DFT results

According to r²SCAN ΔSCF on r²SCAN+rVV10 geometries, a surface O atom (bonded to Ga, and to C of the adsorbate; 0.3 Å below the adsorbate-free surface's top heavy atom) beside reacted CF2 (split into CF (on Ga and O) and F (on Ga and Zn)) on bare amorphous InGaZnO4 substrate (at a coverage of 0.86/nm²) (remark: its lab check passed, but had no case like this; one small patch, and a learned potential made the glass; other products may be lower; less sure, as electrons probably drifted into a level that the hole pulls down) has a BE(O 1s) relative to E_vac of the surface prior to adsorption (single-line experimental calibration) of 539.73 eV, an O 1s chemical shift referenced to the substrate's own O 1s line of 3.69 eV and a final-state term of ΔEB(O 1s) relative to the substrate peak of 1.14 eV. According to PBEsol, interstitial Cu (Cu_i) diffusion in cubic AlAs (path: the lowest for long-range travel, charge +1) (remark: not checked against measurements) has an activation barrier for hopping of 0.34 eV, a ΔVm (> 0 if the migration barrier rises under compression) of -0.8 Å3, a biaxial strain sensitivity of the activation energy for migration, (001) plane, tension positive of 4 meV/%, a lowest (signed) strain coefficient of the migration energy among orientations, under uniaxial tension along [110] of 1 meV/% and a maximum strain derivative of the migration barrier over orientations, uniaxial stress along [110] (tensile strain positive) of 3 meV/%. At the optB88-vdW//r²SCAN+rVV10 level, the reaction N-H* + Mo(NtBu)2(NMe2)2 → N-Mo(NtBu)2(NMe2)* + HNMe2 (Mo(NtBu)2(NMe2)2 = bis(tert-butylimido)bis(dimethylamido)molybdenum) on AlN(0001) with 0.75 ML NH2 + 0.25 ML NH3 on the surface Al atoms (1.00 nm² periodic slab model) (remark: not checked against measurements; the gaseous product is hardly bound there; the polar slab has an unscreened field) shows an energy of the adsorbed products relative to the separated reactants of 0.03 eV. At the RPBE on rescaled rev-vdW-DF2 geometries level, F migration toward the Si-terminated (111) face of NiSi2 from below (from the preferred subsurface site in the top 2.58 Å to the preferred adsorption site, at 2.0 F atoms per nm²) (remark: not checked against measurements; a whole plane shifted sideways, so it may depend on the slab's size; a lower route may have been missed) shows a ZPE-uncorrected overall barrier of 0.73 eV. According to optB88-vdW//r²SCAN+rVV10, the reaction O-[C4H12NSi]* + Ru(acac)3 → O-Ru(acac)2* + [C4H12NSi]acac (Ru(acac)3 = tris(acetylacetonato)ruthenium) at a full inhibitor layer of bis(dimethylamino)dimethylsilane (bound by SiMe2(NMe2)2 + H* → SiC4H12N* + C2H7N; 2.1 per nm²) on a-SiO2 (4.1 OH/nm²) (1.45 nm² periodic slab model) (remark: not checked against measurements; one patch of a glass that a learned potential made; the slab has a lower form) has an energy of the adsorbed products relative to the separated reactants of 1.70 eV and a net reaction energy with reactants and products at infinite separation of 2.12 eV. At the BEEF-vdW on rev-vdW-DF2 geometries level, an ordered monolayer of the alcohol C18H38O (R-OH → RO* + ½ H2, R = octadecyl) on clean W(110) single-crystal surface (4.72 molecules/nm², 1 per cell) (remark: not checked against measurements) shows a ΔE_rxn per molecule (vs uncoated surface + gas, negative if favourable) of -2.40 eV and a substrate work function before coating of 5.07 eV. According to LAK on r²SCAN geometries, an In atom (bonded to 6 O at 2.12 to 2.34 Å) (the lower in coupling of 2 such) in amorphous In-Zn-O with In:Zn = 1:1 (pristine structure from quench run 4) (remark: such values missed their lab check, which had only other elements; a learned potential made the glass) has a ¹¹⁵In NQCC (C_Q) of 170 MHz. According to harmonic transition-state theory on RPBE//rev-vdW-DF2, the dissociation of adsorbed CFO into adsorbed CO and F on Co(0001) has a log10 k_fwd (s⁻¹) at 200 °C of 10.2, a log10 k_fwd (s⁻¹) at 300 °C of 10.7, a log10 k_fwd (s⁻¹) at 400 °C of 11.1 and a log10(k_rev/s⁻¹) at 300 °C, per site at unit coverages of -1.0. At the B2GP-PLYP-D3(BJ)//ωB97X-D3(BJ) level, Rh(CO)3⁻ formation through loss of neutral SiH3 in DEA to gaseous Rh(SiH3)(CO)3 (remark: not checked against measurements) shows a thermodynamic threshold (T = 0 K) of 0.26 eV. At the scalar-relativistic ωB97M-V level, an isolated neutral As–Lu atom pair (head-on impact, CM-frame energies, lowest electronic state obtained) (remark: not checked against measurements) shows a distance of closest approach r0 at E = 1 eV of 1.916 Å, a distance of closest approach r0 at E = 3 eV of 1.829 Å, a distance of closest approach r0 at E = 10 eV of 1.643 Å, a distance of closest approach r0 at E = 30 eV of 1.406 Å, a distance of closest approach r0 at E = 100 eV of 1.134 Å and a distance of closest approach r0 at E = 300 eV of 0.893 Å. At the r2SCAN level, a Ga atom (bonded to 5 O; 3.31 Å from the defect) at an O vacancy holding one H (charge +1; as H on metal; the missing O was bonded to 1 In and 3 Ga; nearest metals Ga at 2.1 Å, Ga at 2.1 Å, In at 2.2 Å, Ga at 2.4 Å and Ga at 3.2 Å) in amorphous In-Ga-O with In:Ga = 1:2 (remark: not checked against measurements; a learned potential made the glass; without the cell's charged background, about 0.2 eV higher per unit of positive charge; with the core hole its sign may differ) shows an initial-state Ga 1s core-level shift (CLS) from the mean Ga binding energy in the defect-free film of -0.04 eV and a Ga 1s binding energy shift without final-state effects, relative to the same atom in the absence of the defect of 0.07 eV. At the rev-vdW-DF2 level, RhCl(PF3)2* dissociation into RhCl(PF3)* and PF3* on Rh(111) with 3.8 preadsorbed NH per nm² (periodic surface cell of 1.57 square nanometres) (remark: this method missed its lab check on clean surfaces' barriers; it may split as it lands) shows a transition-state energy relative to the adsorbed reactant of 0.26 eV. According to ωB97X-D3(BJ), the saddle point for the gas-phase RhCl(PF3)2 + SiH2Cl2 → RhH(PF3)2 + SiHCl3 ligand-exchange reaction (2-step reaction in the singlet state, step 2) has a Rh-Cl internuclear distance for the bond broken in going from reactants to products of 2.38 Å, a Rh-Cl Mayer bond order (bond broken by the reaction) of 0.54, a Si-H internuclear distance for the bond broken in going from reactants to products of 2.79 Å, a Si-H Mayer bond order (bond broken by the reaction) of 0.00, a r(Rh–H) for the bond made in the reaction of 1.59 Å and a Mayer bond order for the rhodium–hydrogen bond established in the course of the reaction of 0.80. According to rev-vdW-DF2, an adlayer of MoCp on Si-terminated Mo3Si(110) (periodic surface cell of 2.03 square nanometres) (remark: not checked against measurements; a forced packing, past saturation) has an adlayer formation energy per adsorbate at 4.4/nm², with bulk Mo, gaseous CH4 and gaseous H2 as reference states of 5.30 eV and an adlayer formation energy per adsorbate at 5.9/nm², with bulk Mo, gaseous CH4 and gaseous H2 as reference states of 6.00 eV. According to r2SCAN, an O atom (bonded to 4 In; 3.90 Å from the defect) at an O vacancy holding one H (charge -1; as H on metal; the missing O was bonded to 3 In and 1 Zn; nearest metals In at 1.7 Å, In at 2.0 Å, In at 2.3 Å, In at 3.5 Å and In at 3.9 Å) in amorphous In-Ga-Zn-O (In:Ga:Zn = 10:1:1) (remark: such values missed their lab check; a learned potential made the glass; it may ionize in a larger cell; metals trap two of the electrons, and in HSE06 such forms are almost never as stable as charge +1) has a nuclear quadrupole coupling constant C_Q of ¹⁷O of 1.62 MHz and a quadrupole asymmetry parameter η of 0.83. According to HSE06 on r²SCAN geometries, an extra Mg atom in organosilicate glass (SiCOH) with one methyl group to three Si (charge +2, mean over cells) (remark: not checked against measurements; the glass is a bond-switching model) has an energy barrier to migrate 10 Å from the most stable site of 1.71 eV.